Computed values

* Cd4 Se3 Te1 (100) surface (Pmm2, No. 25), Cd<sub>2</sub>Se<sub>2</sub> termination above Cd<sub>2</sub>TeSe, from the bulk band edges: HSE06 VBM depth below vacuum 5.91 eV